Calculations on the 237Np Mössbauer parameters of Na3Cr2NpSe6 [C2/m] with DFT-r2SCAN yield an isomer shift against NpAl2 (Np) of 14 mm/s.
With r2SCAN shifted to the HSE06 gap, we obtain for Cu2SiTe2Se [Cmc2_1] a refractive index at long wavelengths of 3.32, an electronic permittivity of 11.0, a refractive index at 589 nm of 3.38, a birefringence at long wavelengths of 0.281, a birefringence at 589 nm of 0.432 and an onset of direct absorption at 1 per μm of 1.29 eV.
With DFT-r2SCAN, we obtain for K2CaCd2O4 [C2/m] a volume of 18 Å³ per atom.
With r2SCAN+rVV10, we obtain for AgAuBr4 [C2/c] an electron mass within layers of 1.1 m_e, an electron density of states mass of 1.1 m_e, an effective density of conduction states at 300 K of 3e+19 per cm³, a distance to the next conduction band of 0.41 eV, a hole mass of 1.3 m_e and a hole mass within layers of 1.1 m_e.
With r2SCAN+rVV10, we obtain for Li2SrSiTe4 [I-42m] an energy of formation of -1.0 eV per atom.
Calculations on Rb3NbS4 [Pnma] with r2SCAN+rVV10 yield a hole mass (along a) of 2.9 m_e, a hole mass (along b) of 3.0 m_e and a hole mass (along c) of 7.8 m_e.
Calculations on HfTiFe2 [Cmcm] with DFT-r2SCAN yield a states at Fermi level with spin-orbit coupling of 0.18 per eV per atom and a cohesive energy with spin-orbit coupling of 5.12 eV/atom.
With r2SCAN+rVV10, we obtain for CuPd2Te6 [P-31m] a colour CIELAB (L*) of 92, a colour CIELAB (a*) of -1, a colour CIELAB (b*) of 3 and a colour CIELAB (C*) of 3.
With DFT-r2SCAN, we obtain for Y4TeSe2S [P2/m] a mean Bader basin volume (Y) of 16.4 Å³, a mean Bader basin volume (Te) of 38.4 Å³, a mean Bader basin volume (Se) of 32.6 Å³ and a mean Bader basin volume (S) of 28.4 Å³.
Calculations on C15H8ClN2O3Re [C2/m] with r2SCAN+rVV10 yield a mean Bader charge (N) of -1.34 e, a mean Bader charge (H) of 0.11 e, a mean Bader charge (Re) of 1.56 e, a mean Bader charge (C) of 0.31 e, a mean Bader charge (O) of -1.22 e and a mean Bader charge (Cl) of -0.68 e.
With r2SCAN+U, we obtain for Zn2FeTa2O8 [C2/c] a mean spins with what they induce (Fe) of 4 μB.
With r2SCAN+rVV10, we obtain for ZrBi3 [Cmcm] a mean interband ε2 from 800 to 2500 nm of 42.
Calculations on V5W11 [P4/mmm] with DFT-r2SCAN yield a reflectance (450 nm) of 54 %, a reflectance (550 nm) of 54 %, a reflectance (633 nm) of 58 % and a reflectance (650 nm) of 58 %.
Calculations on Cs2Ni2PtSe4 [Fmmm] with r2SCAN+rVV10 shifted to the HSE06 gap yield a calculated onset above band gap of 0.15 eV, an onset of direct absorption at 10 per μm of 2.18 eV, a direct absorption at 589 nm of 1.8 per μm and an efficiency of an ideal solar cell 0.5 μm thick by direct absorption of 19.0 %.
Calculations on ScPt4 [Imma] with DFT-r2SCAN yield a mean Bader charge (Sc) of 1.74 e and a mean Bader charge (Pt) of -0.43 e.
Calculations on Fe5Co3 [Im-3m] with DFT-r2SCAN yield a colour CIELAB (L*) of 77, a colour CIELAB (a*) of 2, a colour CIELAB (b*) of -2 and a colour CIELAB (C*) of 3.
With DFT-r2SCAN, we obtain for MnAu3Zn2 [P4/mmm] a net moment of 0.7 μB per atom.
Calculations on MgHfTi [Cmcm] with DFT-r2SCAN yield an interband ε2 (0.5 eV) of 37, an interband ε2 (0.75 eV) of 38, an interband ε2 (1 eV) of 37, an interband ε2 (1.25 eV) of 37, an interband ε2 (1.5 eV) of 41 and an interband ε2 (2 eV) of 30.
With DFT-r2SCAN, we obtain for K2Zr(PO4)2 [P-3] a hole mass (in the ab plane) of 10 m_e and a hole mass (along c) of 12 m_e.
Calculations on BaLa2Ta2N6 [I4/mmm] with DFT-r2SCAN yield an electrons per atom (filled shells, Ba 5p) of 5.9, a band centre from the Fermi level (filled shells, Ba 5p) of -12.22 eV, an electrons per atom (filled shells, La 5d) of 1.3, a band centre from the Fermi level (filled shells, La 5d) of -3.05 eV, an electrons per atom (filled shells, La 4f) of 0.2 and a band centre from the Fermi level (filled shells, La 4f) of -2.21 eV.
With DFT-r2SCAN, we obtain for Ta2AlB6 [P6/mmm] a states at Fermi level with spin-orbit coupling of 0.22 per eV per atom and a cohesive energy with spin-orbit coupling of 6.63 eV/atom.
With DFT-r2SCAN, we obtain for LaPS [Pnma] a colour CIELAB (L*) of 63, a colour CIELAB (a*) of -1, a colour CIELAB (b*) of -2 and a colour CIELAB (C*) of 2.
With DFT-r2SCAN, we obtain for Sr2Ag3ZnGe4 [P-4m2] a states at the Fermi level of 0.34 per eV per atom.
With DFT-r2SCAN, we obtain for BaAg2CrS4 [I222] a nearest neighbours (Cr–S) of 2.20 Å, a nearest neighbours (Ag–S) of 2.46 Å and a nearest neighbours (Ba–S) of 3.29 Å.
With r2SCAN+rVV10, we obtain for InNpI4 [C2/c] a volume of 44 Å³ per atom.
Calculations on Mo12FeSi3 [Pmmm] with DFT-r2SCAN yield a nearest neighbours (Mo–Mo) of 2.43 Å, a nearest neighbours (Mo–Si) of 2.73 Å and a nearest neighbours (Mo–Fe) of 2.74 Å.
Calculations on Rb3PO4·7H2O [P2_1] with DFT-r2SCAN yield a volume of 11 Å³ per atom.
Calculations on La2NiCoO6 [R-3] with r2SCAN+U yield a net moment of 0.3 μB per atom.
Calculations on YHf [P-6m2] with DFT-r2SCAN yield a colour CIELAB (L*) of 80, a colour CIELAB (a*) of -1, a colour CIELAB (b*) of 0.00 and a colour CIELAB (C*) of 1.
With DFT-r2SCAN, we obtain for RbGd(SO4)2·H2O [P21/c] a hole mass (along b) of 25 m_e, a hole mass (at 7° from [101]) of 27 m_e and a hole mass (at 8° from [10−1]) of 49 m_e.
With DFT-r2SCAN, we obtain for K2TaSbO6 [Fm-3m] a nearest neighbours (Sb–O) of 1.99 Å, a nearest neighbours (Ta–O) of 1.99 Å and a nearest neighbours (K–O) of 2.81 Å.
Calculations on Sc2PtZn2 [Cmmm] with DFT-r2SCAN yield an interband ε2 (3 eV) of 8.0 and an interband ε2 (5 eV) of 12.